Computed values

At the GGA-PBEsol level, Bi on Ta's site at the ⟨100⟩ edge dislocation in Ta (Im-3m) (Burgers vector ⟨100⟩, line along ⟨011⟩, glide plane (011), one defect per 9.3 Å of line) shows a nearest-neighbor distance of Bi in the bulk of 2.94 Å and a Löwdin charge of Bi in the bulk of -0.01 e.